Simulation summary

At the PET-MAD-S 1.6 (machine-learned potential) level, Sc₄Po₃Te (Pm-3m) shows a bulk modulus K of 58 GPa.
According to PET-MAD-S 1.6 (machine-learned potential), BaAlTe2F (P4/mmm) has a bulk modulus K of 52 GPa.
At the MACE-MPA-0 (machine-learned potential) level, CsTlMg₂Sb₂ (P-3m1) shows a bulk modulus K of 21 GPa.
According to HSE06, YGe₃ (I4/mmm) has a bulk modulus K of 70 GPa.
According to r2SCAN, MgTiBr₆ (R-3) has a bulk modulus K of 26 GPa.
At the rVV10 level, ReMo3S7Se (P3m1) shows a bulk modulus K of 51 GPa.
According to PBEsol, ZrNbSi₂P₂ (P4mm) has a bulk modulus K of 160 GPa.
According to PBEsol, Hf₃Pb₂ (P4/mbm) has a bulk modulus K of 112 GPa.
According to PBEsol, TaPt₃ (Pmmn) has a bulk modulus K of 293 GPa.
At the PBEsol level, SrInAlS₄ (P4/nbm) shows a bulk modulus K of 37 GPa.
According to PET-OMat-S (machine-learned potential), Ru₄Rh₂NiAl₇ (C2/m) has a bulk modulus K of 190 GPa.
At the r2SCAN level, Gd₂Zn₂Cu (C2/m) (remark: doubtful: it relaxed to a cell whose proportions differ from the given one's by over 8%) shows a bulk modulus K of 67 GPa.